- Mg2Fe3Ni9P7 (12-31) surface (No. 174): RPBE (remark: on the P side of (12−31), C next to Fe and Ni, O to Mg and P) dissociative adsorption barrier of gas-phase CO (RPBE) 0.84 eV, RPBE energy barrier for CO dissociation from the molecularly adsorbed state 2.66 eV, RPBE transition-state energy for CO dissociation 0.84 eV, RPBE dissociative adsorption energy of CO (adjacent fragments) -0.70 eV
- CoNiSi (210) surface (No. 62): RPBE (remark: on (210), nearest to Co and Si) dissociative adsorption barrier of gas-phase CO (RPBE) 0.65 eV, RPBE energy barrier for CO dissociation from the molecularly adsorbed state 2.54 eV, RPBE transition-state energy for CO dissociation 0.65 eV, RPBE dissociative adsorption energy of CO (adjacent fragments) -0.45 eV
- NdNiSb2 (101) surface (No. 129): RPBE (remark: on (101), C next to Nd, Ni and Sb, O to Nd) dissociative adsorption barrier of gas-phase CO (RPBE) 0.84 eV, RPBE energy barrier for CO dissociation from the molecularly adsorbed state 2.10 eV, RPBE transition-state energy for CO dissociation 0.84 eV
- ReAlSi (001) surface (No. 129): RPBE (remark: on (001), with the saddle 0.58 eV below the gas) dissociative adsorption barrier of gas-phase CO (RPBE) 0.00 eV